First-principles data

HSE12s run on tetragonal sodium bismuth fluoride in I41/amd finished: calculated band gap = 6.26 eV